Simulation summary

Crystal, Symmetry, Case, Method, Result
Cu3ScO6, Cmmm, -, r2SCAN+U, density 5.41 g/cm3; signed distance to the hull of all other phases (positive above) 123 meV atom⁻¹
Ba3Si6O9N4, P3, -, DFT-r2SCAN, cell volume per atom 14.1 Å³ per atom
K2GeTe4, P21/c, (100) surface, DFT-r2SCAN, ionization energy 4.78 eV
InSbSe, Pnma, -, "G₀W₀@r2SCAN, with spin-orbit coupling where it matters, averaged at 300 K, over all directions", average electron effective mass (G0W0) 0.172 m₀